- SbNTe in P21/c, (001) biaxial strain, ε = +1%: rVV10 longest center-to-vertex distance in the Te coordination polyhedron 2.948 Å
- marcasite FeTe2 in Pnnm, external pressure of 1.5 GPa: r²SCAN longest center-to-vertex distance in the Te coordination polyhedron 2.553 Å, volume change -1.478 %
- AgTlTe in Pnma, (001) biaxial strain, ε = +0.8%: HSE longest center-to-vertex distance in the Te coordination polyhedron 3.110 Å, ε_⊥ (normal to the (001) plane) -1.083 %
- Cu2SnTe3 in Imm2, (001) biaxial strain, ε = +1.6%: r²SCAN longest center-to-vertex distance in the Te coordination polyhedron 2.874 Å, ε_⊥ (normal to the (001) plane) -1.909 %
- Ga4TeSeS2 in Cm, (100) biaxial strain, ε = +2%: r²SCAN+D3(BJ) longest center-to-vertex distance in the Te coordination polyhedron 2.641 Å, ε_⊥ (normal to the (100) plane) -1.211 %
- Zn4SSeTe2 in Cm, +1.5% uniaxial strain along [010]: HSE longest center-to-vertex distance in the Te coordination polyhedron 2.664 Å, average transverse strain -0.416 %
- Sr5Se4Te in Immm, +1.2% uniaxial strain along [001]: r²SCAN longest center-to-vertex distance in the Te coordination polyhedron 3.305 Å, average transverse strain -0.303 %
- Pt2Ge2TeS in P21, external pressure of 5 GPa: r²SCAN longest center-to-vertex distance in the Te coordination polyhedron 2.607 Å, volume change -3.462 %
- HfTeSe in C2/m, (100) biaxial strain, ε = +1.5%: r²SCAN+D3(BJ) longest center-to-vertex distance in the Te coordination polyhedron 2.903 Å, ε_⊥ (normal to the (100) plane) -0.709 %
- BiSbTe3 in P2/m, external pressure of 1 GPa: r²SCAN+D3(BJ) longest center-to-vertex distance in the Te coordination polyhedron 3.209 Å, volume change -3.043 %
- Ga3TeSe2 in Cm, (001) biaxial strain, ε = -0.5%: r²SCAN+D3(BJ) longest center-to-vertex distance in the Te coordination polyhedron 2.654 Å, ε_⊥ (normal to the (001) plane) 0.163 %
- Sn2PbGeSe2Te2 in Pm, (001) biaxial strain, ε = -0.8%: r²SCAN+rVV10 longest center-to-vertex distance in the Te coordination polyhedron 3.659 Å, ε_⊥ (normal to the (001) plane) 0.304 %